Simulation summary

crystal, space group, system, functional, remark, isotropic ¹⁷⁷Hf hyperfine coupling a [MHz], axial ¹⁷⁷Hf hyperfine coupling b (A∥ = a + 2b) [MHz]
monoclinic HfO₂, P2₁/c, "C_{O}-Zr_{Hf} pair, charge -1, spin 1/2, on the O site with 4 Hf at a mean 2.20 Å, about C1 symmetry, nucleus: Hf with 6 O at 2.08 to 2.24 Å and 1 C at 2.21 Å, 2.21 Å from the atom with the most spin", HSE, this charge is never the stable one; the isotropic part lacks core polarization, -20.2, -0.71